First-principles data

When Ag2CdSnSe2S2 (Pc) (carriers: holes) is calculated with hybrid DFT (HSE06), the smallest eigenvalue of the HSE06 hole effective mass tensor is 0.68 m_e, the maximum effective mass of holes over all directions with the HSE06 hybrid functional is 1.54 m_e, the assured hole density-of-states effective mass (HSE06) is 0.94 m_e, the valence band complexity factor Nv*K* from HSE06 is 0.9, the assured hole Fermi surface complexity factor (HSE06) is 0.9 and the minimum vertical separation between the two highest valence bands near the VBM (HSE06) is 0.06 eV.
We ran hybrid DFT (HSE06) on AgGaTeSe (Cc) (carriers: holes) and found that its smallest eigenvalue of the HSE06 hole effective mass tensor is 0.24 m_e, its maximum effective mass of holes over all directions with the HSE06 hybrid functional is 0.62 m_e, its assured hole density-of-states effective mass (HSE06) is 0.40 m_e, its valence band complexity factor Nv*K* from HSE06 is 1.0, its assured hole Fermi surface complexity factor (HSE06) is 1.0 and its minimum vertical separation between the two highest valence bands near the VBM (HSE06) is 0.14 eV.
When Ge5Te6 (P-31c) (carriers: holes) is calculated with hybrid DFT (HSE06), the smallest eigenvalue of the HSE06 hole effective mass tensor is 0.33 m_e, the maximum effective mass of holes over all directions with the HSE06 hybrid functional is 0.82 m_e, the assured hole density-of-states effective mass (HSE06) is 0.93 m_e, the valence band complexity factor Nv*K* from HSE06 is 2.2, the assured hole Fermi surface complexity factor (HSE06) is 2.2 and the minimum vertical separation between the two highest valence bands near the VBM (HSE06) is 0.00 eV.
When Al1 Cd1 Cu1 Te3 (C2221) (carriers: holes) is calculated with hybrid DFT (HSE06), the smallest eigenvalue of the HSE06 hole effective mass tensor is 0.60 m_e, the maximum effective mass of holes over all directions with the HSE06 hybrid functional is 0.61 m_e, the assured hole density-of-states effective mass (HSE06) is 0.70 m_e, the valence band complexity factor Nv*K* from HSE06 is 1.3, the assured hole Fermi surface complexity factor (HSE06) is 1.3 and the minimum vertical separation between the two highest valence bands near the VBM (HSE06) is 0.02 eV.